At the harmonic transition-state theory on optB88-vdW//rev-vdW-DF2 level, the reaction MoCp2Cl2* + H* → MoCpCl2* + CpH* on Mo(110) (remark: the same calculation in rev-vdW-DF2 missed its lab check on barriers; the barrier may be far too high, as the path may not begin at the reactant's lowest pose; only an estimate, as no saddle converged; further bonds break past the saddle) shows a log10 of the forward rate constant in s⁻¹ (200 °C, per site at unit coverages) of 2.4, a log10 of the forward rate constant in s⁻¹ (300 °C, per site at unit coverages) of 4.2, a log10 of the forward rate constant in s⁻¹ (400 °C, per site at unit coverages) of 5.6 and a log10 of the backward rate constant in s⁻¹ (300 °C, per site at unit coverages) of -14.3.

At the harmonic transition-state theory on rev-vdW-DF2 level, the reaction Ru(Me-amd)2(CO)2* → Ru(Me-amd)2(CO)* + CO* on Ru(0001) precovered with 5.7 CO per nm² (1.59 nm² cell, Me-amd: N,N'-dimethylacetamidinate) (remark: this method missed its lab check on clean surfaces' barriers; may be too fast, as any rise to the separated fragments isn't counted) shows a log10 of the forward rate constant in s⁻¹ (200 °C) of 9.9, a log10 of the forward rate constant in s⁻¹ (300 °C) of 10.6, a log10 of the forward rate constant in s⁻¹ (400 °C) of 11.1 and a log10 of the reaction probability per collision from the gas (300 °C, if the layer doesn't block it) of 0.0.

At the harmonic transition-state theory on optB88-vdW//rev-vdW-DF2 level, the reaction Ni(dmap)2* → Ni(dmap)* + dmap* on Al/Ni-terminated NiAl(110) precovered with 1.2 dmap per nm² (1.64 nm² cell, dmap: 1-dimethylamino-2-propoxide) (remark: the same calculation in rev-vdW-DF2 missed its lab check on clean surfaces' barriers; the layer has a lower arrangement that the search missed; the search may have missed a lower arrangement of the layer; may be too fast, as any rise to the separated fragments isn't counted; DFT didn't follow the whole path) shows a log10 of the forward rate constant in s⁻¹ (200 °C) of 11.7, a log10 of the forward rate constant in s⁻¹ (300 °C) of 12.1 and a log10 of the forward rate constant in s⁻¹ (400 °C) of 12.3.

According to harmonic transition-state theory on rev-vdW-DF2, CF₃C(O)₂CC(CF₃)O* → CC(CF₃)O* + CF₃C(O)O* on Rh(100) (remark: this method missed its lab check on barriers) has a log10 of the forward rate constant in s⁻¹ (200 °C) of 6.6, a log10 of the forward rate constant in s⁻¹ (300 °C) of 7.8, a log10 of the forward rate constant in s⁻¹ (400 °C) of 8.7 and a log10 of the backward rate constant in s⁻¹ (300 °C, per site at unit coverages) of -0.2.

At the harmonic transition-state theory on r2SCAN+rVV10//rev-vdW-DF2 level, the formation of TiCl₂* and N(CH₃)₂* from Ti(N(CH₃)₂)Cl₂* on Ti₅Si₃(0001) terminated by both Si and Ti atoms (remark: the same calculation in rev-vdW-DF2 missed its lab check on barriers; run without spin, with rev-vdW-DF2's change with spin added; the program warned about an electronic state) shows a log10 of the forward rate constant in s⁻¹ (200 °C) of 5.8, a log10 of the forward rate constant in s⁻¹ (300 °C) of 7.0, a log10 of the forward rate constant in s⁻¹ (400 °C) of 7.8 and a log10 of the backward rate constant in s⁻¹ (300 °C, per site at unit coverages) of 7.3.

According to harmonic transition-state theory on RPBE//rev-vdW-DF2, the reaction Al(CH3)2Cl* → Al(CH3)2* + Cl* on Al-terminated RuAl(100) precovered with 16.7 O per nm² (1.07 nm² cell) (remark: the surface itself rearranges; the layer rearranges into a lower form than its reference; it may split as it lands; the layer has a lower arrangement that the search missed; counts from the reactant's rearranged layer; may be too fast, as any rise to the separated fragments isn't counted) has a log10 of the forward rate constant in s⁻¹ (200 °C) of 9.7, a log10 of the forward rate constant in s⁻¹ (300 °C) of 10.2 and a log10 of the forward rate constant in s⁻¹ (400 °C) of 10.6.

According to harmonic transition-state theory on r2SCAN+rVV10//rev-vdW-DF2, the reaction AlH3(N(CH3)3)* → AlH2(N(CH3)3)* + H* on Al-terminated Al3Ti(110) precovered with 15.0 F per nm² (1.4 nm² of surface per periodic cell) (remark: the same calculation in rev-vdW-DF2 missed its lab check on clean surfaces' barriers; the surface itself rearranges; the layer rearranges into a lower form than its reference; an adsorbed state may be short-lived; it may split as it lands; the layer has a lower arrangement that the search missed; the barrier may be far too high, as the path may not begin at the reactant's lowest pose; counts from the reactant's rearranged layer; the top may be too high, as its layer is in a higher form than the reactant's; may include a further rebuilding of the surface; may be too fast, as any rise to the separated fragments isn't counted) has a log10 of the forward rate constant in s⁻¹ (200 °C) of 1.4, a log10 of the forward rate constant in s⁻¹ (300 °C) of 3.1 and a log10 of the forward rate constant in s⁻¹ (400 °C) of 4.4.

At the harmonic transition-state theory on r2SCAN+rVV10//rev-vdW-DF2 level, MoOI₄(a) → MoOI₃(a) + I(a) on the Si-terminated (110) face of Mo₅Si₃ (remark: the same calculation in rev-vdW-DF2 missed its lab check on barriers) shows a log10 of the forward rate constant in s⁻¹ (200 °C) of 11.9, a log10 of the forward rate constant in s⁻¹ (300 °C) of 12.1, a log10 of the forward rate constant in s⁻¹ (400 °C) of 12.1, a log10 of the backward rate constant in s⁻¹ (300 °C, per site at unit coverages) of 0.3 and a log10 of the reaction probability per collision from the gas (300 °C) of 0.0.

According to harmonic transition-state theory on r2SCAN+rVV10//rev-vdW-DF2, the reaction CH3NH* → CH2NH* + H* on Mo/Si-terminated tetragonal MoSi2(110) (remark: the same calculation in rev-vdW-DF2 missed its lab check on barriers) has a log10 of the forward rate constant in s⁻¹ (200 °C) of 3.7, a log10 of the forward rate constant in s⁻¹ (300 °C) of 5.2, a log10 of the forward rate constant in s⁻¹ (400 °C) of 6.3 and a log10 of the backward rate constant in s⁻¹ (300 °C, per site at unit coverages) of 3.0.

At the harmonic transition-state theory on RPBE//rev-vdW-DF2 level, surface reaction SiH₃N(CH₃)₂* → N(CH₃)₂* + SiH₃* over Si-terminated C54-phase TiSi₂(111) pre-covered by 5.9 I atoms per square nanometre (1.36 nm² of surface per periodic cell) (remark: an adsorbed state may be short-lived; the layer has a lower arrangement that the search missed; the surface itself rearranges; may be too fast, as any rise to the separated fragments isn't counted; the reactant is unbound in this method, so this means little) shows a log10 of the forward rate constant in s⁻¹ (200 °C) of -6.3, a log10 of the forward rate constant in s⁻¹ (300 °C) of -3.5 and a log10 of the forward rate constant in s⁻¹ (400 °C) of -1.6.

According to harmonic transition-state theory on optB88-vdW//rev-vdW-DF2, the reaction Al(iPr-amd)(C2H5)* → Al(iPr-amd)* + C2H5* on Al/Cu-terminated η2-CuAl(001) (axes b < c < a) (iPr-amd: N,N'-diisopropylacetamidinate) (remark: the same calculation in rev-vdW-DF2 missed its lab check on barriers) has a log10 of the forward rate constant in s⁻¹ (200 °C) of 3.9, a log10 of the forward rate constant in s⁻¹ (300 °C) of 6.1, a log10 of the forward rate constant in s⁻¹ (400 °C) of 7.7 and a log10 of the backward rate constant in s⁻¹ (300 °C, per site at unit coverages) of 9.4.

According to harmonic transition-state theory on r2SCAN+rVV10//rev-vdW-DF2, Mo(HBr)(NH)Br₃* dissociation to Mo(NH)Br₃* + HBr* on β-Mo₂N(001) (Mo/N termination) (remark: the same calculation in rev-vdW-DF2 missed its lab check on barriers) has a log10 of the forward rate constant in s⁻¹ (200 °C) of 4.8, a log10 of the forward rate constant in s⁻¹ (300 °C) of 6.3 and a log10 of the forward rate constant in s⁻¹ (400 °C) of 7.4.

According to harmonic transition-state theory on RPBE//rev-vdW-DF2, the reaction Ir(MeCp)(cod)* + H* → Ir(cod)* + MeCpH* on Ir(211) (MeCpH: 1-methylcyclopentadiene, cod: 1,5-cyclooctadiene) (remark: an adsorbate's ring lies on the surface, and has nearly left its metal; a much lower path may exist) has a log10 of the forward rate constant in s⁻¹ (200 °C, per site at unit coverages) of -2.7, a log10 of the forward rate constant in s⁻¹ (300 °C, per site at unit coverages) of 0.2 and a log10 of the forward rate constant in s⁻¹ (400 °C, per site at unit coverages) of 2.2.

At the harmonic transition-state theory on rev-vdW-DF2 level, H* + NiHCl* → H₂* + NiCl* on Al-terminated Ni₂Al₃(101̄1) (remark: this method missed its lab check on barriers; the saddle is only one stage's, and another may be higher; DFT didn't follow the whole path) shows a log10 of the forward rate constant in s⁻¹ (200 °C, per site at unit coverages) of 5.2, a log10 of the forward rate constant in s⁻¹ (300 °C, per site at unit coverages) of 6.7, a log10 of the forward rate constant in s⁻¹ (400 °C, per site at unit coverages) of 7.7 and a log10 of the backward rate constant in s⁻¹ (300 °C, per site at unit coverages) of 10.0.

At the harmonic transition-state theory on optB88-vdW//rev-vdW-DF2 level, the reaction Co(cyclo[CCHCHCHCH])(Cp)* → Co(Cp)* + cyclo[CCHCHCHCH]* on Al/Co-terminated CoAl(110) (remark: the same calculation in rev-vdW-DF2 missed its lab check on barriers; an adsorbate's ring lies on the surface, and has nearly left its metal; the program warned about an electronic state) shows a log10 of the forward rate constant in s⁻¹ (200 °C) of 4.7, a log10 of the forward rate constant in s⁻¹ (300 °C) of 6.3 and a log10 of the forward rate constant in s⁻¹ (400 °C) of 7.3.

At the harmonic transition-state theory on r2SCAN+rVV10//rev-vdW-DF2 level, the reaction ZrCl4* + H* → ZrCl3* + HCl* on Al-terminated D023-ZrAl3(110) (remark: the same calculation in rev-vdW-DF2 missed its lab check on barriers) shows a log10 of the forward rate constant in s⁻¹ (200 °C, per site at unit coverages) of -13.7, a log10 of the forward rate constant in s⁻¹ (300 °C, per site at unit coverages) of -8.7, a log10 of the forward rate constant in s⁻¹ (400 °C, per site at unit coverages) of -5.2 and a log10 of the backward rate constant in s⁻¹ (300 °C, per site at unit coverages) of 11.2.

According to harmonic transition-state theory on rev-vdW-DF2, EtCp loss from adsorbed Al(CH₃CH(CH₂)CH₃)(EtCp) to give Al(CH₃CH(CH₂)CH₃)* + EtCp* on Al/Ir-terminated IrAl(110) (remark: this method missed its lab check on barriers; an adsorbate's ring lies on the surface, and has nearly left its metal) has a log10 of the forward rate constant in s⁻¹ (200 °C) of 10.4, a log10 of the forward rate constant in s⁻¹ (300 °C) of 11.0 and a log10 of the forward rate constant in s⁻¹ (400 °C) of 11.3.

At the harmonic transition-state theory on r2SCAN+rVV10//rev-vdW-DF2 level, the reaction Al(CH3)3Cl* + Cu* → Al(CH3)2Cl* + Cu(CH3)* on Al/Cu-terminated θ-CuAl2(101) (remark: the same calculation in rev-vdW-DF2 missed its lab check on barriers; the barrier may be too low, as DFT didn't follow the whole path; a lower minimum lies just before the saddle) shows a log10 of the forward rate constant in s⁻¹ (200 °C, per site at unit coverages) of 8.3, a log10 of the forward rate constant in s⁻¹ (300 °C, per site at unit coverages) of 9.0 and a log10 of the forward rate constant in s⁻¹ (400 °C, per site at unit coverages) of 9.5.

At the harmonic transition-state theory on rev-vdW-DF2 level, SiHCl₃(ads) → SiHCl₂(ads) + Cl(ads) on TaSi₂(101̄2) (Si termination, F precoverage 15.7 nm⁻²) (1.53 nm² of surface per periodic cell) (remark: this method missed its lab check on clean surfaces' barriers; the surface itself rearranges; the layer rearranges into a lower form than its reference; the layer has a lower arrangement that the search missed; counts from the reactant's rearranged layer; the top may be too high, as its layer is in a higher form than the reactant's; the search may have missed a lower arrangement of the layer; may include a further rebuilding of the surface; further bonds break past the saddle) shows a log10 of the forward rate constant in s⁻¹ (200 °C) of -16.1, a log10 of the forward rate constant in s⁻¹ (300 °C) of -11.2 and a log10 of the forward rate constant in s⁻¹ (400 °C) of -7.7.

At the harmonic transition-state theory on rev-vdW-DF2 level, the reaction AlH(CH3)2* → Al(CH3)2* + H* on Al/Sc-terminated Al3Sc(111) precovered with 3.0 (Cp) per nm² (2.03 nm² cell) (remark: this method missed its lab check on clean surfaces' barriers; the surface itself rearranges; may include a further rebuilding of the surface) shows a log10 of the forward rate constant in s⁻¹ (200 °C) of 12.3, a log10 of the forward rate constant in s⁻¹ (300 °C) of 12.4, a log10 of the forward rate constant in s⁻¹ (400 °C) of 12.4, a log10 of the backward rate constant in s⁻¹ (300 °C, per site at unit coverages) of 10.5 and a log10 of the reaction probability per collision from the gas (300 °C, if the layer doesn't block it) of 0.0.

At the harmonic transition-state theory on r2SCAN+rVV10//rev-vdW-DF2 level, the reaction RhCl(CO)2* + H* → Rh(CO)2* + HCl* on Si-terminated MnP-type RhSi(011) (axes b < a < c) precovered with 12.6 H per nm² (1.58 nm² of surface per periodic cell) (remark: the same calculation in rev-vdW-DF2 missed its lab check on clean surfaces' barriers; the layer rearranges into a higher form than its reference, and a lower one may exist; it may split as it lands; may be too fast, as any rise to the separated fragments isn't counted) shows a log10 of the forward rate constant in s⁻¹ (200 °C, per site at unit coverages) of -2.0, a log10 of the forward rate constant in s⁻¹ (300 °C, per site at unit coverages) of 0.7 and a log10 of the forward rate constant in s⁻¹ (400 °C, per site at unit coverages) of 2.6.

At the harmonic transition-state theory on rev-vdW-DF2 level, the reaction Hf(CH3O)(MeCp)2(CH3)* → Hf(CH3O)(MeCp)(CH3)* + (MeCp)* on Hf/N-terminated HfN(100) (remark: this method missed its lab check on barriers; only an estimate, as no saddle converged) shows a log10 of the forward rate constant in s⁻¹ (200 °C) of 9.2, a log10 of the forward rate constant in s⁻¹ (300 °C) of 9.9, a log10 of the forward rate constant in s⁻¹ (400 °C) of 10.4, a log10 of the backward rate constant in s⁻¹ (300 °C, per site at unit coverages) of 0.7 and a log10 of the reaction probability per collision from the gas (300 °C) of 0.0.

At the harmonic transition-state theory on r2SCAN+rVV10//rev-vdW-DF2 level, the reaction SiH3N(CH3)2* → SiH2N(CH3)2* + H* on Si-terminated PtSi(011) (axes b < a < c) precovered with 3.8 CH3 per nm² (1.58 nm² cell) (remark: the same calculation in rev-vdW-DF2 missed its lab check on clean surfaces' barriers; may be too fast, as any rise to the separated fragments isn't counted) shows a log10 of the forward rate constant in s⁻¹ (200 °C) of 8.4, a log10 of the forward rate constant in s⁻¹ (300 °C) of 9.1 and a log10 of the forward rate constant in s⁻¹ (400 °C) of 9.5.

According to harmonic transition-state theory on optB88-vdW//rev-vdW-DF2, the reaction C2H2* → 2 CH* on Si-terminated ZrSi2(021) (axes c < a < b) (remark: the same calculation in rev-vdW-DF2 missed its lab check on barriers) has a log10 of the forward rate constant in s⁻¹ (200 °C) of 1.6, a log10 of the forward rate constant in s⁻¹ (300 °C) of 3.7, a log10 of the forward rate constant in s⁻¹ (400 °C) of 5.1, a log10 of the backward rate constant in s⁻¹ (300 °C, per site at unit coverages) of -2.3 and a log10 of the reaction probability per collision from the gas (300 °C) of 0.0.

According to harmonic transition-state theory on RPBE//rev-vdW-DF2, the reaction Co(acac)2* → Co(CH3C(O)CHC(CH2)O)(acac)* + H* on Si-terminated CoSi2(111) precovered with 2.7 acac per nm² (1.49 nm² cell, acac: acetylacetonate) (remark: an adsorbed state may be short-lived; the barrier may be far too high, as the path may not begin at the reactant's lowest pose; the surface itself rearranges; the layer rearranges into a higher form than its reference, and a lower one may exist; the search may have missed a lower arrangement of the layer; may be too fast, as any rise to the separated fragments isn't counted; the reactant is unbound in this method, so this means little) has a log10 of the forward rate constant in s⁻¹ (200 °C) of -13.7, a log10 of the forward rate constant in s⁻¹ (300 °C) of -9.1 and a log10 of the forward rate constant in s⁻¹ (400 °C) of -5.9.

According to harmonic transition-state theory on optB88-vdW//rev-vdW-DF2, the reaction SiI₃OC(CH₃)(CHC(CH₃)(O))* ⟶ acac* + SiI₃* on a NiSi(010) slab terminated by Ni and Si (cell axes ordered b < a < c) (acac: acetylacetonate) (remark: the same calculation in rev-vdW-DF2 missed its lab check on barriers; a lower, chelated state may have been missed; it probably has a faster way to split; only an estimate, as no saddle converged) has a log10 of the forward rate constant in s⁻¹ (200 °C) of 12.2, a log10 of the forward rate constant in s⁻¹ (300 °C) of 12.4 and a log10 of the forward rate constant in s⁻¹ (400 °C) of 12.6.

At the harmonic transition-state theory on optB88-vdW//rev-vdW-DF2 level, the reaction Ni(CH2CHCH2)(Cp)* → Ni(Cp)* + CH2CHCH2* on Si-terminated NiSi2(111) precovered with 2.6 N(CH3)2 per nm² (1.15 nm² of surface per periodic cell) (remark: the same calculation in rev-vdW-DF2 missed its lab check on clean surfaces' barriers; may be too fast, as any rise to the separated fragments isn't counted) shows a log10 of the forward rate constant in s⁻¹ (200 °C) of 10.9, a log10 of the forward rate constant in s⁻¹ (300 °C) of 11.4, a log10 of the forward rate constant in s⁻¹ (400 °C) of 11.8 and a log10 of the reaction probability per collision from the gas (300 °C, if the layer doesn't block it) of 0.0.